| formula | case | functional | remark | lg(k/s⁻¹) for the reaction starting from the adsorbed state, 250 °C |
|---|---|---|---|---|
| amorphous SiO<sub>2</sub> with 4.1 OH per 100 Å² of surface | reaction O-[C3H9Si]* + InMe3 → O-InMe2* + [C3H9Si]Me (InMe3 = trimethylindium) at a full inhibitor layer of (dimethylamino)trimethylsilane (bound by SiMe3(NMe2) + H* → SiC3H9* + C2H7N; 2.8 per nm²), 10 Pa gas pressure, 1.45 nm² cell | transition-state theory on HSE06-D3(BJ)//r2SCAN+rVV10 | not checked against measurements; one patch of a glass that a learned potential made; the slab has a lower form; with estimated vibrations | -12.1 |